Simulation summary

trigonal potassium scandium molybdate in P3̄m1; r²SCAN; high-frequency dielectric constant 3.13; lowest zone-centre optical mode frequency 52 1/cm; top of the phonon spectrum at Γ with the LO–TO correction applied 986 1/cm; mean wavenumber of the polar vibrational modes 138 1/cm
triclinic O₇SeTe₂ in P1̄; r²SCAN; high-frequency dielectric constant 3.60
wurtzite-stannite copper cadmium germanium sulfide in Pmn2₁; r²SCAN; high-frequency dielectric constant 7.81
monoclinic thallium(III) selenide in C2/c; r²SCAN; high-frequency dielectric constant 13.79